Computed values

According to HSE, an O vacancy in amorphous In-Hf-Zn oxide (In:Hf:Zn = 3:1:2) (mean over 3 sites with 2 In + 2 Zn around the O site) (remark: a learned potential made the glass; not checked against measurements; the RPA puts such levels lower in energy; some of its traps are shallow in r2SCAN, and may ionise in a larger cell; leaves out sites that trap nothing; at some sites another trap is over 1 eV lower) has a transition level below conduction band (+2/0, after any downhill hop at each charge) of -0.23 eV and a transition level below conduction band (+2/0, with both charges kept at one site) of 0.08 eV.
At the DD-RSH-CAM level, Ta on Zn's site in MgZnSe2 in P-4m2 (an ordered alloy) shows a zero phonon line (electron capture at charge +2) of 2.29 eV, a relaxation energy (electron capture at charge +2) of 0.43 eV, a mean phonon energy (electron capture at charge +2) of 31 meV, a lower bound on the Huang Rhys factor (electron capture at charge +2) of 14.1, a classical barrier to nonradiative capture (electron capture at charge +2) of 1.99 eV and an emission peak if radiative (electron capture at charge +2) of 1.86 eV.